First-principles data

HSE06 + Boltzmann transport with a constant mean free path gives LuNiGe in Pnma (r²SCAN geometry, b < a < c setting) (remark: the same calculation in r2SCAN missed its lab check; so anisotropic that a polycrystal's value can lie far from the mean) an initial slope dρ_H/dB of the ordinary Hall resistivity for B ∥ a at 295 K (negative if electron-like) of 3.92 ×10⁻¹⁰ m³/C, a weak-field ordinary Hall coefficient at 295 K with the magnetic field along the b axis of 1.15 ×10⁻¹⁰ m³/C, a normal Hall coefficient at 295 K in a weak magnetic field parallel to c (negative for n-type conduction) of 2.40 ×10⁻¹⁰ m³/C and an ordinary Hall effect (OHE) coefficient averaged over orientations at 295 K (weak field, negative for electrons) of 2.49 ×10⁻¹⁰ m³/C.
r²SCAN+SOC + Boltzmann transport with a constant mean free path gives LaAl₂Ge₂ in P3̄m1 (crystal structure from r2SCAN) (remark: the same calculation in r2SCAN missed its lab check; so anisotropic that a polycrystal's value can lie far from the mean) an initial slope dρ_H/dB of the ordinary Hall resistivity for B ∥ a at 295 K (negative if electron-like) of -7.58 ×10⁻¹⁰ m³/C, a normal Hall coefficient at 295 K in a weak magnetic field parallel to c (negative for n-type conduction) of -2.03 ×10⁻¹⁰ m³/C and an ordinary Hall effect (OHE) coefficient averaged over orientations at 295 K (weak field, negative for electrons) of -5.73 ×10⁻¹⁰ m³/C.
r²SCAN + Boltzmann transport with a constant mean free path gives HfBeSi in P6₃/mmc (crystal structure from r2SCAN) (remark: this method missed its lab check; a component's sign depends on the scattering that is assumed; the bands' parts of the mean Hall coefficient nearly cancel, so unequal scattering could change even its sign) an initial slope dρ_H/dB of the ordinary Hall resistivity for B ∥ a at 295 K (negative if electron-like) of 1.34 ×10⁻¹⁰ m³/C, a normal Hall coefficient at 295 K in a weak magnetic field parallel to c (negative for n-type conduction) of -16.9 ×10⁻¹⁰ m³/C and an ordinary Hall effect (OHE) coefficient averaged over orientations at 295 K (weak field, negative for electrons) of -4.75 ×10⁻¹⁰ m³/C.
HSE06 + Boltzmann transport with a constant relaxation time predicts that V2IrB2 in Pnnm (r2SCAN structure, axes c < a < b) (remark: the same calculation in r2SCAN missed its lab check on Hall coefficients for a constant mean free path; a component's sign depends on the scattering that is assumed; so anisotropic that a polycrystal's value can lie far from the mean) has an initial slope dρ_H/dB of the ordinary Hall resistivity for B ∥ a at 295 K (negative if electron-like) of -1.57 ×10⁻¹⁰ m³/C, a weak-field ordinary Hall coefficient at 295 K with the magnetic field along the b axis of -0.156 ×10⁻¹⁰ m³/C, a normal Hall coefficient at 295 K in a weak magnetic field parallel to c (negative for n-type conduction) of -0.534 ×10⁻¹⁰ m³/C and an ordinary Hall effect (OHE) coefficient averaged over orientations at 295 K (weak field, negative for electrons) of -0.752 ×10⁻¹⁰ m³/C.
r²SCAN+SOC + Boltzmann transport with a constant relaxation time predicts that PdSn₄ in Ccce (geometry optimized at the r²SCAN level, axis convention c < a < b) (remark: the same calculation in r2SCAN missed its lab check on Hall coefficients for a constant mean free path; the mean Hall coefficient's sign depends on the scattering that is assumed) has an initial slope dρ_H/dB of the ordinary Hall resistivity for B ∥ a at 295 K (negative if electron-like) of 1.73 ×10⁻¹⁰ m³/C, a weak-field ordinary Hall coefficient at 295 K with the magnetic field along the b axis of 2.63 ×10⁻¹⁰ m³/C, a normal Hall coefficient at 295 K in a weak magnetic field parallel to c (negative for n-type conduction) of 3.32 ×10⁻¹⁰ m³/C and an ordinary Hall effect (OHE) coefficient averaged over orientations at 295 K (weak field, negative for electrons) of 2.56 ×10⁻¹⁰ m³/C.
HSE06 + Boltzmann transport with a constant mean free path predicts that TaCoB₂ in Pnma (r²SCAN geometry, b < a < c setting) (remark: the same calculation in r2SCAN missed its lab check; a component's sign depends on the scattering that is assumed) has an initial slope dρ_H/dB of the ordinary Hall resistivity for B ∥ a at 295 K (negative if electron-like) of 18.2 ×10⁻¹⁰ m³/C, a weak-field ordinary Hall coefficient at 295 K with the magnetic field along the b axis of 8.38 ×10⁻¹⁰ m³/C, a normal Hall coefficient at 295 K in a weak magnetic field parallel to c (negative for n-type conduction) of 3.93 ×10⁻¹⁰ m³/C and an ordinary Hall effect (OHE) coefficient averaged over orientations at 295 K (weak field, negative for electrons) of 10.2 ×10⁻¹⁰ m³/C.
HSE06 + Boltzmann transport with a constant mean free path predicts that rock-salt ScBi in Fm-3m (r2SCAN structure) (remark: the same calculation in r2SCAN missed its lab check; without dispersion, so weakly bound layers or chains may lie too far apart; the mean Hall coefficient's sign depends on the scattering that is assumed) has an ordinary RH (295 K, B → 0) of -7.36 ×10⁻¹⁰ m³/C.
PBEsol + Boltzmann transport with a constant mean free path predicts that BaAu in Pnma (r2SCAN structure, axes b < c < a) (remark: the same calculation in r2SCAN missed its lab check; the mean Hall coefficient's sign depends on the scattering that is assumed) has an initial slope dρ_H/dB of the ordinary Hall resistivity for B ∥ a at 295 K (negative if electron-like) of -2.26 ×10⁻¹⁰ m³/C, a weak-field ordinary Hall coefficient at 295 K with the magnetic field along the b axis of -3.93 ×10⁻¹⁰ m³/C, a normal Hall coefficient at 295 K in a weak magnetic field parallel to c (negative for n-type conduction) of 2.16 ×10⁻¹⁰ m³/C and an ordinary Hall effect (OHE) coefficient averaged over orientations at 295 K (weak field, negative for electrons) of -1.34 ×10⁻¹⁰ m³/C.
PBEsol + Boltzmann transport with a constant mean free path gives potarite (PdHg) (crystal structure from r2SCAN) (remark: the same calculation in r2SCAN missed its lab check) an initial slope dρ_H/dB of the ordinary Hall resistivity for B ∥ a at 295 K (negative if electron-like) of -0.417 ×10⁻¹⁰ m³/C, a normal Hall coefficient at 295 K in a weak magnetic field parallel to c (negative for n-type conduction) of 0.660 ×10⁻¹⁰ m³/C and an ordinary Hall effect (OHE) coefficient averaged over orientations at 295 K (weak field, negative for electrons) of -0.058 ×10⁻¹⁰ m³/C.
HSE06 + Boltzmann transport with a constant mean free path gives B20 PtAl in P2₁3 (crystal structure from r2SCAN) (remark: the same calculation in r2SCAN missed its lab check) an ordinary RH (295 K, B → 0) of 15.6 ×10⁻¹⁰ m³/C.
r²SCAN + Boltzmann transport with a constant mean free path predicts that TaSn₂ in Fddd (r2SCAN-relaxed structure, a < b < c) (remark: this method missed its lab check; the bands' parts of the mean Hall coefficient nearly cancel, so unequal scattering could change even its sign) has an initial slope dρ_H/dB of the ordinary Hall resistivity for B ∥ a at 295 K (negative if electron-like) of -3.95 ×10⁻¹⁰ m³/C, a weak-field ordinary Hall coefficient at 295 K with the magnetic field along the b axis of -0.190 ×10⁻¹⁰ m³/C, a normal Hall coefficient at 295 K in a weak magnetic field parallel to c (negative for n-type conduction) of 1.49 ×10⁻¹⁰ m³/C and an ordinary Hall effect (OHE) coefficient averaged over orientations at 295 K (weak field, negative for electrons) of -0.884 ×10⁻¹⁰ m³/C.
HSE06 + Boltzmann transport with a constant mean free path predicts that TiRuSi in Ima2 (geometry optimized at the r²SCAN level, axis convention c < a < b) (remark: the same calculation in r2SCAN missed its lab check; a component's sign depends on the scattering that is assumed; so anisotropic that a polycrystal's value can lie far from the mean) has an initial slope dρ_H/dB of the ordinary Hall resistivity for B ∥ a at 295 K (negative if electron-like) of -7.87 ×10⁻¹⁰ m³/C, a weak-field ordinary Hall coefficient at 295 K with the magnetic field along the b axis of 9.68 ×10⁻¹⁰ m³/C, a normal Hall coefficient at 295 K in a weak magnetic field parallel to c (negative for n-type conduction) of -17.1 ×10⁻¹⁰ m³/C and an ordinary Hall effect (OHE) coefficient averaged over orientations at 295 K (weak field, negative for electrons) of -5.09 ×10⁻¹⁰ m³/C.
PBEsol + Boltzmann transport with a constant relaxation time predicts that ScPtGe in Pnma (r2SCAN structure, axes b < a < c) (remark: the same calculation in r2SCAN missed its lab check on Hall coefficients for a constant mean free path; so anisotropic that a polycrystal's value can lie far from the mean) has an initial slope dρ_H/dB of the ordinary Hall resistivity for B ∥ a at 295 K (negative if electron-like) of 7.08 ×10⁻¹⁰ m³/C, a weak-field ordinary Hall coefficient at 295 K with the magnetic field along the b axis of 1.65 ×10⁻¹⁰ m³/C, a normal Hall coefficient at 295 K in a weak magnetic field parallel to c (negative for n-type conduction) of 2.86 ×10⁻¹⁰ m³/C and an ordinary Hall effect (OHE) coefficient averaged over orientations at 295 K (weak field, negative for electrons) of 3.86 ×10⁻¹⁰ m³/C.
r²SCAN+SOC + Boltzmann transport with a constant relaxation time gives ZrCu₂Cd in Fm3̄m (crystal structure from r2SCAN) (remark: the same calculation in r2SCAN missed its lab check on Hall coefficients for a constant mean free path) an ordinary RH (295 K, B → 0) of 1.01 ×10⁻¹⁰ m³/C.
r²SCAN+SOC + Boltzmann transport with a constant mean free path gives LuNiB₄ in Pbam (geometry optimized at the r²SCAN level, axis convention c < a < b) (remark: the same calculation in r2SCAN missed its lab check; the mean Hall coefficient's sign depends on the scattering that is assumed; so anisotropic that a polycrystal's value can lie far from the mean) an initial slope dρ_H/dB of the ordinary Hall resistivity for B ∥ a at 295 K (negative if electron-like) of -3.20 ×10⁻¹⁰ m³/C, a weak-field ordinary Hall coefficient at 295 K with the magnetic field along the b axis of -3.23 ×10⁻¹⁰ m³/C, a normal Hall coefficient at 295 K in a weak magnetic field parallel to c (negative for n-type conduction) of 4.16 ×10⁻¹⁰ m³/C and an ordinary Hall effect (OHE) coefficient averaged over orientations at 295 K (weak field, negative for electrons) of -0.755 ×10⁻¹⁰ m³/C.
HSE06 + Boltzmann transport with a constant mean free path gives Zr7As4 in C2/m (r2SCAN structure, axes b < c < a) (remark: the same calculation in r2SCAN missed its lab check; a component's sign depends on the scattering that is assumed; so anisotropic that a polycrystal's value can lie far from the mean) an ordinary Hall effect (OHE) coefficient averaged over orientations at 295 K (weak field, negative for electrons) of 3.31 ×10⁻¹⁰ m³/C.